optB88-vdW//rev-vdW-DF2 run on reaction Ni(tmeda)* → Ni* + tmeda* on Ni/Si-terminated NiSi(010) (axes b < a < c), tmeda: tetramethylethylenediamine (remark: the same calculation in rev-vdW-DF2 missed its lab check) finished: forward barrier Ea,fwd, referenced to the adsorbed reactant = 0.65 eV
rev-vdW-DF2 run on elementary step *N2H4 → 2 *NH2 on Mo(321) in the presence of 3.6 preadsorbed N(CH3)2 species per nm², slab area 1.11 × 10⁻¹⁴ cm² per cell (remark: this method missed its lab check on clean surfaces' barriers) finished: forward barrier Ea,fwd, referenced to the adsorbed reactant = 0.41 eV, Ea,rev (from separately adsorbed products) = 3.53 eV, TS energy shift, covered minus clean surface, gas-referenced = 0.94 eV
r²SCAN+rVV10//rev-vdW-DF2 run on MoI4* → MoI3* + I* on Si-terminated Mo3Si(110) with 8.9 Si/nm² preadsorbed, slab area 1.35 × 10⁻¹⁴ cm² per cell (remark: the same calculation in rev-vdW-DF2 missed its lab check on clean surfaces' barriers) finished: forward barrier Ea,fwd, referenced to the adsorbed reactant = 0.18 eV, apparent activation energy relative to the gas-phase reactant = -2.53 eV, TS energy shift, covered minus clean surface, gas-referenced = 0.98 eV
RPBE//rev-vdW-DF2 run on the reaction CH2NH* → CH2N* + H* on Al-terminated D023-ZrAl3(110) finished: forward barrier Ea,fwd, referenced to the adsorbed reactant = 1.16 eV, apparent activation energy relative to the gas-phase reactant = 0.08 eV
r²SCAN+rVV10//rev-vdW-DF2 run on dissociation of adsorbed COOH into adsorbed CO2 and H on CO-precovered Ru(10-15) (8.9 CO per nm²), slab area 1.35 × 10⁻¹⁴ cm² per cell (remark: the same calculation in rev-vdW-DF2 missed its lab check on clean surfaces' barriers; the layer rearranges into a higher form than its reference, and a lower one may exist; the search may have missed a lower arrangement of the layer) finished: forward barrier Ea,fwd, referenced to the adsorbed reactant = 0.88 eV, Ea,rev (from separately adsorbed products) = 1.11 eV, TS energy shift, covered minus clean surface, gas-referenced = 0.62 eV
r²SCAN+rVV10//rev-vdW-DF2 run on Ni(CO)4_ad → Ni(CO)3_ad + CO_ad on Ni-precovered NiSi2(111) (Si-term., 15.6 Ni_ad/nm²), slab area 1.15 × 10⁻¹⁴ cm² per cell (remark: the same calculation in rev-vdW-DF2 missed its lab check on clean surfaces' barriers; an adsorbed state may be short-lived; it may split as it lands; the saddle is mainly another motion than the bond's breaking) finished: forward barrier Ea,fwd, referenced to the adsorbed reactant = 0.09 eV
RPBE//rev-vdW-DF2 run on reaction CoCp(CO)2* → CoCp(CO)* + CO* on Co/Si-terminated CoSi(100) precovered with 5.1 I per nm², slab area 1.56 × 10⁻¹⁴ cm² per cell (remark: the reactant is unbound in this method, so this means little) finished: forward barrier Ea,fwd, referenced to the adsorbed reactant = 0.57 eV
r²SCAN+rVV10//rev-vdW-DF2 run on the reaction CHCHC* → CHCC* + H* on Si-terminated ZrSi2(021) (axes c < a < b) (remark: the same calculation in rev-vdW-DF2 missed its lab check; a much lower path may exist) finished: forward barrier Ea,fwd, referenced to the adsorbed reactant = 1.52 eV
RPBE//rev-vdW-DF2 run on surface reaction CH3N(CH)CH2CH2N(CH3)CH3_ads → CH3N(CH3)CH2CH2NCH3_ads + CH_ads on Ni2Al3(10-11), Al termination finished: forward barrier Ea,fwd, referenced to the adsorbed reactant = 0.82 eV
rev-vdW-DF2 run on reaction Si3H8* → SiH3SiH2* + SiH3* on Si-terminated CoSi2(111) precovered with 1.3 iPr-amd per nm², 1.49 nm² cell, iPr-amd: N,N'-diisopropylacetamidinate (remark: this method missed its lab check on clean surfaces' barriers; a lower path, on which other bonds change too, may exist; only an estimate, as no saddle converged) finished: forward barrier Ea,fwd, referenced to the adsorbed reactant = 0.67 eV, Ea,rev (from separately adsorbed products) = 1.94 eV, apparent activation energy relative to the gas-phase reactant = 0.27 eV
optB88-vdW//rev-vdW-DF2 run on Rh(CH2CHCH2)(CO)2* → Rh(CH2CHCH)(CO)2* + H* on Rh(111) with 9.9 × 10¹⁴ H atoms/cm² present beforehand, slab area 1.01 × 10⁻¹⁴ cm² per cell (remark: the same calculation in rev-vdW-DF2 missed its lab check on clean surfaces' barriers; the barrier may be too high, as the path starts above the reactants' lowest state) finished: forward barrier Ea,fwd, referenced to the adsorbed reactant = 1.35 eV, apparent activation energy relative to the gas-phase reactant = -1.69 eV, TS energy shift, covered minus clean surface, gas-referenced = 0.67 eV
RPBE//rev-vdW-DF2 run on reaction Al(N(CH3)2)3* → Al(N(CH3)2)2* + N(CH3)2* on Al/Ni-terminated NiAl(110) precovered with 21.9 Ni per nm², slab area 1.64 × 10⁻¹⁴ cm² per cell (remark: may include the slab's own magnetism; the program warned about an electronic state) finished: forward barrier Ea,fwd, referenced to the adsorbed reactant = 0.30 eV, apparent activation energy relative to the gas-phase reactant = -1.22 eV, TS energy shift, covered minus clean surface, gas-referenced = -1.11 eV
rev-vdW-DF2 run on reaction Al(iPr-amd)(CH3)* → Al(CH3)* + iPr-amd* on Al/Cu-terminated η2-CuAl(001) (axes b < c < a), iPr-amd: N,N'-diisopropylacetamidinate (remark: this method missed its lab check; the barrier may be far too high, as the path may not begin at the reactant's lowest pose) finished: forward barrier Ea,fwd, referenced to the adsorbed reactant = 1.37 eV
r²SCAN+rVV10//rev-vdW-DF2 run on decomposition of surface-bound CH3NC(CH3)NCH to surface-bound CH3NC(CH3)NC and hydrogen adatom on Co(0001) (remark: the same calculation in rev-vdW-DF2 missed its lab check) finished: forward barrier Ea,fwd, referenced to the adsorbed reactant = 1.31 eV
r²SCAN+rVV10//rev-vdW-DF2 run on cyclo[CH(SiCl2)CHCHCHCH](a) → Cp(a) + SiCl2(a) step on a Ti5Si3(0001) slab with mixed Si–Ti termination (remark: the same calculation in rev-vdW-DF2 missed its lab check; run without spin, with rev-vdW-DF2's change with spin added; the program warned about an electronic state; the saddle has no imaginary mode on a rigid slab; the barrier may be too low, as DFT didn't follow the whole path) finished: forward barrier Ea,fwd, referenced to the adsorbed reactant = 0.15 eV
RPBE//rev-vdW-DF2 run on the reaction TaF5* → TaF4* + F* on Al-terminated Al3Ta(110) precovered with 17.9 Ta per nm², 1.4 nm² cell (remark: an adsorbed state may be short-lived; it may split as it lands) finished: forward barrier Ea,fwd, referenced to the adsorbed reactant = 0.11 eV
rev-vdW-DF2 run on dissociation of adsorbed cyclo[C(CH3)CH2CH2CH2CH] into adsorbed cyclo[C(CH3)CH2CH2CHCH] and adsorbed H on the Si-terminated (210) surface of HfSi (cell axes ordered b < c < a) (remark: this method missed its lab check) finished: forward barrier Ea,fwd, referenced to the adsorbed reactant = 0.90 eV, apparent activation energy relative to the gas-phase reactant = -0.04 eV
RPBE//rev-vdW-DF2 run on step Ti(CH3)Cl2* → TiCl2* + CH3* on the (131) surface of C54-TiSi2 (a < b < c) with Si/Ti termination finished: forward barrier Ea,fwd, referenced to the adsorbed reactant = 0.45 eV
optB88-vdW//rev-vdW-DF2 run on surface dissociation step CH3C(CH3)C(CH3)CH3* + * → CH3C(CH2)C(CH3)CH3* + H* on Al/Ru-terminated RuAl(110) (remark: the same calculation in rev-vdW-DF2 missed its lab check) finished: forward barrier Ea,fwd, referenced to the adsorbed reactant = 0.45 eV, apparent activation energy relative to the gas-phase reactant = -0.71 eV
RPBE//rev-vdW-DF2 run on the reaction TiCl4* → TiCl3* + Cl* on Al-terminated γ-TiAl(110) precovered with 6.6 C2H5 per nm², 1.37 nm² cell (remark: the surface itself rearranges; may include the slab's own magnetism; the program warned about an electronic state; an adsorbed state may be short-lived; the saddle has no imaginary mode on a rigid slab; the layer rearranges into a higher form than its reference, and a lower one may exist; may include a further rebuilding of the surface; the reactant is unbound in this method, so this means little) finished: forward barrier Ea,fwd, referenced to the adsorbed reactant = 2.46 eV
rev-vdW-DF2 run on SiH3CH3* splitting into CH3* and SiH3* on the (112) facet of tetragonal WSi2, Si-terminated, with 12.9 O per nm² preadsorbed, slab area 1.24 × 10⁻¹⁴ cm² per cell (remark: this method missed its lab check on clean surfaces' barriers; the surface itself rearranges; the layer rearranges into a higher form than its reference, and a lower one may exist; may include a further rebuilding of the surface) finished: forward barrier Ea,fwd, referenced to the adsorbed reactant = 3.51 eV, Ea,rev (from separately adsorbed products) = 3.45 eV, apparent activation energy relative to the gas-phase reactant = 2.92 eV
rev-vdW-DF2 run on reaction Ir(CH2CHCHCH2)(Cp)* → Ir(Cp)* + CH2CHCHCH2* on Ir(211) precovered with 5.5 H per nm², slab area 1.82 × 10⁻¹⁴ cm² per cell (remark: this method missed its lab check on clean surfaces' barriers) finished: forward barrier Ea,fwd, referenced to the adsorbed reactant = 0.17 eV, apparent activation energy relative to the gas-phase reactant = -3.15 eV, TS energy shift, covered minus clean surface, gas-referenced = 1.15 eV
optB88-vdW//rev-vdW-DF2 run on surface reaction SiBr2N(CH3)2_ads → N(CH3)2_ads + SiBr2_ads on Mo5Si3(110), Si termination (remark: the same calculation in rev-vdW-DF2 missed its lab check) finished: forward barrier Ea,fwd, referenced to the adsorbed reactant = 0.57 eV
optB88-vdW//rev-vdW-DF2 run on decomposition of surface-bound AlH3 to surface-bound AlH2 and hydrogen adatom on Pt(111) (remark: the same calculation in rev-vdW-DF2 missed its lab check) finished: forward barrier Ea,fwd, referenced to the adsorbed reactant = 0.03 eV, apparent activation energy relative to the gas-phase reactant = -3.26 eV
optB88-vdW//rev-vdW-DF2 run on step SiI3N(CH3)2* → N(CH3)2* + SiI3* on the tetragonal polymorph of MoSi2, (110) facet, Mo/Si-terminated (remark: the same calculation in rev-vdW-DF2 missed its lab check) finished: forward barrier Ea,fwd, referenced to the adsorbed reactant = 1.10 eV, apparent activation energy relative to the gas-phase reactant = -1.81 eV
optB88-vdW//rev-vdW-DF2 run on surface reaction Rh(CH2CHCH2)(CO)2(ads) → Rh(CH2CHCH2)(CO)(ads) + CO(ads) on Al/Rh-terminated RhAl(110) with preadsorbed Rh at a coverage of 15.8 nm⁻², slab area 1.01 × 10⁻¹⁴ cm² per cell (remark: the same calculation in rev-vdW-DF2 missed its lab check on clean surfaces' barriers; it may split as it lands) finished: forward barrier Ea,fwd, referenced to the adsorbed reactant = 0.12 eV
optB88-vdW//rev-vdW-DF2 run on the reaction CH2CHCH2O* → CH2CHCHO* + H* on Ni(111) (remark: the same calculation in rev-vdW-DF2 missed its lab check) finished: forward barrier Ea,fwd, referenced to the adsorbed reactant = 0.51 eV